{"formula": "am-Ga2O3", "case": "Ga atom (neighbours O at 1.82, 1.83, 1.87 and 1.88 Å; nearest metal Ga at 2.99 Å; 4.13 Å from the defect) at an O vacancy with one H 3.0 Å away (charge 0; as H on metal; the missing O was bonded to 3 Ga; the metals nearest to the vacant site are Ga at 1.2 Å, Ga at 1.8 Å, Ga at 2.5 Å, Ga at 3.1 Å and Ga at 3.2 Å)", "xc": "HSE06 on r2SCAN geometries", "remark": "not checked against measurements; a learned potential made the glass; this method's Ga and In couplings were 30 to 70% too small in two measured radicals; the isotropic part lacks core polarization; this form is never the stable one in HSE06", "isotropic hyperfine coupling a_iso of gallium-69 [MHz]": 35.9, "gallium-69 principal hyperfine value of least magnitude [MHz]": 34.0, "intermediate-magnitude principal component of the gallium-69 hyperfine interaction [MHz]": 34.8, "largest-magnitude ⁶⁹Ga A-tensor principal component [MHz]": 39.0}
{"formula": "a-InZnO (In:Zn = 1:1)", "case": "In atom (bonded to 5 O; 3.21 Å from the defect) at interstitial H (charge -1; as H on metal; nearest metals Zn at 1.6 Å, In at 1.9 Å, Zn at 2.2 Å, In at 3.2 Å and In at 3.2 Å)", "xc": "r²SCAN", "remark": "such values missed their lab check, which had only other elements; a learned potential made the glass; usually not the lowest form at this charge; the sign means little, as η is near 1", "¹¹⁵In quadrupolar coupling constant C_Q [MHz]": -160, "asymmetry ηQ of the quadrupole coupling tensor": 0.90}
{"formula": "Ga1 In1 O4 Zn1", "case": "O knock-on, layered, Ga/Zn-ordered structure, axes b < a < c, bonded to 3 In and 1 Zn, 182-atom cell at 0 K, kicked about 3° off [010], 43° from pointing at a bonded neighbour, on a line that passes 0.2 Å from the O atom 3.3 Å ahead, one trajectory after a recoil of 14.3 eV", "xc": "HSE06 on r2SCAN geometries", "remark": "not checked against measurements; may be off, as a trajectory didn't conserve energy well; may depend on the k-points and the cell's size", "trajectory's peak potential energy above that of the defect-free crystal [eV]": 11.71}
{"formula": "Al3 Pd2", "sg": "P-3m1", "case": "substrate-free layer, 0.63 nm thick, parallel to the (11-20) plane, 3-monolayer film, J ∥ [1-100], 300 K", "xc": "PBEsol + non-self-consistent spin-orbit coupling on rescaled r2SCAN geometries", "remark": "not checked against measurements", "ballistic conductance per unit width at E − EF = -0.2 eV [G₀/nm]": 5.62, "ballistic conductance per unit width at E − EF = -0.1 eV [G₀/nm]": 5.52, "ballistic conductance per unit width at E − EF = +0.1 eV [G₀/nm]": 5.04, "ballistic conductance per unit width at E − EF = +0.2 eV [G₀/nm]": 4.60}
{"formula": "CH2CHCCH2 on Mo(110) with 8.0 preadsorbed O atoms per nm²", "case": "slab area 1.12 × 10⁻¹⁴ cm² per cell", "xc": "optB88-vdW//rev-vdW-DF2", "remark": "the same calculation in rev-vdW-DF2 missed its lab check on clean surfaces; the layer rearranges into a higher form than its reference, and a lower one may exist", "ΔEf [CH4(g)/H2(g) reference] [eV]": 3.19, "adsorption energy difference from the bare surface (positive if weaker) [eV]": 1.04}
{"formula": "amorphous mixed oxide of indium, gallium and zinc in the atomic proportions 10:1:1", "case": "O atom (bonded to 2 In and 1 Ga at 1.90 to 2.17 Å), no defects, quench #7", "xc": "HSE06 on r2SCAN geometries", "remark": "such values missed their lab check; a learned potential made the glass", "¹⁷O C_Q [MHz]": 5.20}
{"formula": "monoclinic HfO2", "sg": "P21/c", "case": "La on Hf's site next to Sn on Hf's site, charge 0, spin 1/2, about C1 symmetry", "xc": "HSE06", "total net spin on hafnium atoms [electrons]": -0.02, "total net spin on lanthanum atoms [electrons]": 0.01, "total net spin on oxygen atoms [electrons]": 1.01, "total net spin on tin atoms [electrons]": -0.01}
{"formula": "hydrolysis of Si(OSiH3)2(OH)–OH (a cluster mimicking SiO2) at the Si–O bond promoted by H3PO4(aq)", "case": "3 additional explicit water molecules, 1 M etchant, associative pathway, not the lowest path found", "xc": "LC-ωPBE-D3(BJ)/SMD//B3LYP-D4", "remark": "this method missed its lab check", "Gibbs free energy barrier at 25 °C (largest rise from the reactants or any preceding minimum) [kJ/mol]": 81.0}